Simulation summary

With PET-OMat-S (machine-learned potential), we obtain for Au₃Nb (P4/mmm) a formation energy of -0.12 eV per atom.
With DFT-PBEsol, we obtain for Ti6PtAg (Pm-3) a formation energy of -0.35 eV per atom.
Calculations on NbTiHf₂N₄ (P2/m) with MACE-MPA-0 (machine-learned potential) yield a formation energy of -1.60 eV per atom.
With DFT-HSE06, we obtain for CsCl-type CoSi a theoretical band gap of 0.00 eV.
Calculations on CoIrF6 (R-3) (at 3 GPa) with HISS yield a magnetic moment of 0.50 μB per atom.
With SevenNet-l3i5 (machine-learned potential), we obtain for Sn₂Ni₅Pt (I4/mmm) a shear modulus (Hill average) of 53.62 GPa, a Young's modulus (Hill average) of 144.4 GPa, an elastic constant C11 of 239.2 GPa, an elastic constant C12 of 114.5 GPa, an elastic constant C13 of 127.6 GPa and an elastic constant C33 of 194.4 GPa.
With DFT-HSE06, we obtain for Rh₄TiTa₃ (I4/mmm) a formation energy of -0.66 eV per atom.
With GFN1-xTB (tight binding), we obtain for Pb₅SnTe₆ (P3̄1m) a lowest optical phonon at the zone centre (negative if imaginary) of 47.52 cm⁻¹.
Calculations on GaInS₂Se (Cmc2₁) (-2.25% uniaxial strain along [010]) with SevenNet-0+D3(BJ) (machine-learned potential) (remark: without LO-TO splitting) yield a highest zone-center phonon of 344 cm⁻¹.
With DFT-HSE06, we obtain for Si₆GeCSn₄ (C2) a highest zone-centre vibration of the computed cell of 593.1 cm⁻¹ and an energy of mixing from Si3GeSn2 and Si3CSn2 in the Imm2 structure of -30.65 meV/atom.
Calculations on Mg₅STe₄ (R3m) with DFT-PBEsol yield an electron effective mass of 0.22 electron masses.
Calculations on K₂TeBr₄I₂ (I4/m) with DFT-PBEsol yield a theoretical band gap of 1.73 eV.